DFT results

Calculations on C$_2$H$_3$O$_3$PPb (R$\bar{3}$) with r2SCAN+rVV10 yield a modulus of elasticity in shear of 12.7 GPa, an elastic modulus (E) of 31.4 GPa, a ν of 0.23, a calculated density of 4.07 g/cc, a bulk modulus of 17.7 GPa and a universal anisotropy index A^U of 1.8.